At the HSE06 level, a Hg atom occupying a Zn lattice site (site 3 of 3) in MgCd2Zn3Te6 (space group Pm, monoclinic) (1 in every 12 substituted) shows a theoretical largest Eg near the Fermi energy of 1.788 eV and a theoretical ε(lowest unoccupied) − ε(highest occupied) of 1.788 eV.
According to HSE12s, an As atom occupying a N lattice site in nickel carbodiimide (space group Cmcm, orthorhombic) (1 in every 16 substituted) (remark: doubtful) has a theoretical largest Eg near the Fermi energy of 2.196 eV.
According to HSE06, a Cl atom occupying an O lattice site (site 5 of 6) in K2Cu3Se4O12 (space group P-1, triclinic) (1 in every 24 substituted) has a theoretical largest Eg near the Fermi energy of 1.351 eV, a theoretical ε(lowest unoccupied) − ε(highest occupied) of 0.516 eV, a total magnetic moment per cell of 5 μB and a maximum atom-resolved spin moment of 0.787 μB.
According to HSE06, a neutral Si vacancy (site 2 of 7) in GeSi5 (space group C222) (48-atom cell) has a theoretical largest Eg near the Fermi energy of 0.271 eV and a theoretical ε(lowest unoccupied) − ε(highest occupied) of 0.000 eV.
At the sX-LDA level, a neutral Sn monovacancy in PbSnS2 (space group P-1, triclinic) (simulation box of 32 atoms) (remark: doubtful: the cells may differ in a second way, such as a distortion that only some of them made, so their differences needn't come from the stated change) shows a theoretical largest Eg near the Fermi energy of 0.424 eV and a theoretical ε(lowest unoccupied) − ε(highest occupied) of 0.424 eV. Experimentally, undoped PbSnS2 (Pnma) has an optical gap of 1.05 eV.
At the PBEsol level, a 2D sheet of WMoS2Te2 shows a theoretical largest Eg near the Fermi energy of 1.179 eV and a theoretical ε(lowest unoccupied) − ε(highest occupied) of 1.179 eV.
According to MS1, a S atom occupying a Se lattice site in Zn2OSe (space group I-42d, tetragonal) (1 in every 8 substituted) has a theoretical largest Eg near the Fermi energy of 1.063 eV and a theoretical ε(lowest unoccupied) − ε(highest occupied) of 1.063 eV.
At the HSE06 level, Mg substituting for Cr (4-fold site) in Ca2Cr2O5 (space group Cm) (1 in 8) (remark: not the ground state) shows a theoretical largest Eg near the Fermi energy of 2.261 eV, a theoretical ε(lowest unoccupied) − ε(highest occupied) of 2.261 eV, a total magnetic moment per cell of 20 μB and a maximum atom-resolved spin moment of 2.558 μB.
At the DD-RSH-CAM level, a Fe atom occupying a Sn lattice site in lanthanum stannate pyrochlore (1 in every 8 substituted) (remark: doubtful) shows a theoretical largest Eg near the Fermi energy of 3.105 eV. As measured, undoped La2Sn2O7 (pyrochlore, Fd-3m) has a band gap of 4.3 eV.
At the HSE06 level, Pt substituting for Ag (4-fold site) in Ag2SiS3 (space group P21/c) (12.5% Pt) shows a theoretical largest Eg near the Fermi energy of 1.282 eV, a theoretical ε(lowest unoccupied) − ε(highest occupied) of 1.282 eV, a total magnetic moment per cell of 1 μB and a maximum atom-resolved spin moment of 0.454 μB.
According to PBEsol, SiC2N4 (space group Pn-3m, cubic) has a theoretical largest Eg near the Fermi energy of 4.214 eV and a theoretical ε(lowest unoccupied) − ε(highest occupied) of 4.214 eV.
At the r2SCAN+rVV10 level, Ca2FeSbO6 (space group P2_1/c, monoclinic) (remark: not the ground state) shows a theoretical largest Eg near the Fermi energy of 1.530 eV and a theoretical ε(lowest unoccupied) − ε(highest occupied) of 1.530 eV.